Simulation summary

Crystal & Case & Method & Remark & Result \\
\hline
pristine Ru(0001) & reaction [C6H6N]* + Ru(cymene)(chd) → [C6H6N]Ru(cymene)* + chd (Ru(cymene)(chd) = (1,3-cyclohexadiene)(p-cymene)ruthenium) at a full inhibitor layer of aniline (bound by aniline → C6H6N* + ½ H2; 1.9 per nm²), less one molecule per cell,, lateral cell area 1.57 nm², under 10 Pa of gas & transition-state theory on optB88-vdW//r2SCAN+rVV10 & not checked against measurements; crowded by its periodic images; from a constrained structure, not a true saddle; with estimated vibrations & log10 of the rate constant of the reaction from the adsorbed state in s⁻¹ (250 °C) -0.2 \\
amorphous SiO$_{2}$ with 4.1 OH/nm² & reaction O-[C4H12NSi]* + Ru(EtCp)(NC4H4) → O-Ru(NC4H4)* + [C4H12NSi]EtCp (Ru(EtCp)(NC4H4) = (ethylcyclopentadienyl)(pyrrolyl)ruthenium) at a full inhibitor layer of bis(dimethylamino)dimethylsilane (bound by SiMe2(NMe2)2 + H* → SiC4H12N* + C2H7N; 2.1 per nm²), less one molecule per cell,, lateral cell area 1.45 nm², under 10 Pa of gas & transition-state theory on rev-vdW-DF2//r2SCAN+rVV10 & not checked against measurements; from a constrained structure, not a true saddle; one patch of a glass that a learned potential made; the reference layer relaxed to a lower form; the slab has a lower form; with estimated vibrations & log10 of the rate constant of the reaction from the adsorbed state in s⁻¹ (250 °C) -35.1 \\
a-Si$_{3}$N$_{4}$ with an areal density of 4.3 per nm² for NH$_{2}$ and 4.3 per nm² for NH & reaction Mo(CO)6 → MoC6O6(NH2)* (in which the surface's Si-N bond parts, with what it took from the surface in brackets) at a full inhibitor layer of acetic acid (bound by AcOH + NH2* → C2H3O2* + NH3; 4.3 per nm²), less one molecule per cell,, lateral cell area 1.16 nm², under 10 Pa of gas & transition-state theory on ωB97M-V//r2SCAN+rVV10 & not checked against measurements; its edge-sharing tetrahedra may be unusually reactive; one patch of a glass that a learned potential made; the slab has a lower form; with estimated vibrations & log10 of the rate constant of the reaction from the adsorbed state in s⁻¹ (250 °C) -5.0 \\
amorphous Al2O3 with 7.2 OH per nm² & reaction O-H* + MoCl5 → O-MoCl4* + HCl at a full inhibitor layer of ethanol (bound by EtOH + OH* → C2H5O* + H2O; 5.4 per nm²), 1.11 nm² cell, gas at 10 Pa & transition-state theory on HSE06-D3(BJ)//r2SCAN+rVV10 & not checked against measurements; from a constrained structure, not a true saddle; one patch of a glass that a learned potential made; the slab has a lower form; with estimated vibrations & log10 of the rate constant of the reaction from the adsorbed state in s⁻¹ (400 °C) -2.1 \\